First-principles data

1. TiMoB3 (space group Cmcm): DFT (r2SCAN) average partial charge on titanium by Bader partitioning 1.54 e, average partial charge on molybdenum by Bader partitioning 0.72 e, average partial charge on boron by Bader partitioning -0.75 e